{"formula": "tetragonal ordered Zr₂.₅Ti₀.₅Zn₂", "sg": "P4/mmm, no. 123", "case": "neutral vacant Ti site, 40 atoms per supercell, pure elements as reference", "xc": "vdW-DF", "remark": "doubtful: it includes the strain energy of another functional's geometry", "defect formation energy [eV]": 1.4}
{"formula": "tetragonal AsCd₄ISe₂", "sg": "I-42m, no. 121", "case": "neutral vacant Cd site, 32 atoms per supercell, pure elements as reference", "xc": "PBEsol", "defect formation energy [eV]": 2.6}
{"formula": "Ga5AlN6", "sg": "Pm", "case": "neutral Ga vacancy (site 1 of 5), 24-atom cell, from the pure elements", "xc": "r²SCAN+D3(BJ)", "remark": "doubtful: it includes the strain energy of another functional's geometry", "defect formation energy [eV]": 7.4}
{"formula": "orthorhombic CoLa₂O₄", "sg": "Cmce, no. 64", "case": "neutral vacant O site (6-fold site), 28 atoms per supercell, pure elements as reference", "xc": "HSE06", "remark": "doubtful: it includes the strain energy of another functional's geometry", "defect formation energy [eV]": 4.6}
{"formula": "trigonal AlMoNTi", "sg": "P-3m1, no. 164", "case": "neutral Al antisite on the Ti site, 32 atoms per supercell, pure elements as reference", "xc": "r²SCAN+SOC", "defect formation energy [eV]": 2.0}
{"formula": "Zr3Nb3C2N4", "sg": "P4mm", "case": "neutral Nb-on-Zr antisite (site 1 of 3), 48-atom cell, from the pure elements", "xc": "HSE06", "remark": "doubtful: it includes the strain energy of another functional's geometry", "defect formation energy [eV]": 1.7}
{"formula": "orthorhombic Sb₃Sn₄Te", "sg": "Cmmm, no. 65", "case": "neutral Sb interstitial, 32 atoms per supercell, pure elements as reference", "xc": "HSE06", "remark": "doubtful: it includes the strain energy of another functional's geometry", "defect formation energy [eV]": 1.5}
{"formula": "trigonal La₂Mg₆Si₃", "sg": "P31m, no. 157", "case": "neutral vacant Si site, 66 atoms per supercell, pure elements as reference", "xc": "PBEsol", "defect formation energy [eV]": 1.8}
{"formula": "triclinic N₆Ti₄VZr", "sg": "P1, no. 1", "case": "neutral vacant Ti site (site 4 of 4), 36 atoms per supercell, pure elements as reference", "xc": "r²SCAN+SOC", "remark": "doubtful: it includes the strain energy of another functional's geometry", "defect formation energy [eV]": 2.4}
{"formula": "monoclinic AuCl₂IRb₄", "sg": "P2/m, no. 10", "case": "neutral vacant I site, 32 atoms per supercell, pure elements as reference", "xc": "PBEsol", "defect formation energy [eV]": 3.5}
{"formula": "tetragonal Hg₆S₂Se₃Te", "sg": "P-4m2, no. 115", "case": "neutral vacant Hg site (site 2 of 3), 24 atoms per supercell, pure elements as reference", "xc": "AM05", "remark": "doubtful: it includes the strain energy of another functional's geometry", "defect formation energy [eV]": 1.0}
{"formula": "cubic CuS₈Sc₅", "sg": "F-43m, no. 216", "case": "neutral vacant Sc site (6-fold site), 28 atoms per supercell, pure elements as reference", "xc": "BEEF-vdW", "remark": "doubtful: it includes the strain energy of another functional's geometry", "defect formation energy [eV]": 7.7}
{"formula": "hexagonal Sc₈Te", "sg": "P-62m, no. 189", "case": "neutral C interstitial defect, 27-atom host supercell, Te-rich regime", "xc": "r²SCAN+SOC", "remark": "doubtful: it includes the strain energy of another functional's geometry", "defect formation energy [eV]": -1.6}
{"formula": "tetragonal Ir₂PtZr", "sg": "P4/mmm, no. 123", "case": "neutral vacant Pt site, 32 atoms per supercell, pure elements as reference", "xc": "TM", "remark": "doubtful: it includes the strain energy of another functional's geometry", "defect formation energy [eV]": 3.9}
{"formula": "Hf3Se2", "case": "neutral Hf vacancy (10-fold site) in a sheet, 20-atom cell, Hf-rich", "xc": "LDA", "remark": "doubtful: it includes the strain energy of another functional's geometry", "defect formation energy [eV]": 3.6}
{"formula": "orthorhombic Cl₄Cu₂KLi", "sg": "I222, no. 23", "case": "neutral Li antisite on the Cu site, 32 atoms per supercell, pure elements as reference", "xc": "r2SCAN", "defect formation energy [eV]": -2.5}